compound & space group & case & method & result \\
\hline
rock-salt scandium antimonide & No. 225 & +1% (110) biaxial strain & PBE & density of states N(E) averaged over approximately E$_F$ ± 0.2 eV 0.181 states/eV per atom; ⟨v$_F$⟩ 6.495 10⁵ m/s; energy relative to the unstrained structure 1.709 meV atom⁻¹; mean in-plane stress (negative in compression) 1.176 GPa; ħω_p (directional average) 2.712 eV; direction-averaged resistivity scaling figure of merit (ρ$_{0λ}$) 44.01 10⁻¹⁶ Ω m² \\
hexagonal tungsten mononitride & No. 187 & - & optB88-vdW & density of states N(E) averaged over approximately E$_F$ ± 0.2 eV 0.518 states/eV per atom; ⟨v$_F$⟩ 7.023 10⁵ m/s \\
mercury zinc phosphide HgZnP & No. 216 & - & PBEsol & density of states N(E) averaged over approximately E$_F$ ± 0.2 eV 0.560 states/eV per atom; ⟨v$_F$⟩ 7.036 10⁵ m/s \\
AlB2-type niobium diboride & No. 191 & - & PBEsol & density of states N(E) averaged over approximately E$_F$ ± 0.2 eV 0.327 states/eV per atom; ⟨v$_F$⟩ 8.349 10⁵ m/s; ħω_p (directional average) 8.502 eV; free-carrier plasma energy in the ab plane 8.362 eV; c-axis Drude plasma frequency 8.774 eV; direction-averaged resistivity scaling figure of merit (ρ$_{0λ}$) 6.060 10⁻¹⁶ Ω m² \\